## tetragonal Sn2BeMgAs4 (I-4)
PET-OMAD-S (machine-learned potential) results
B0: 55 GPa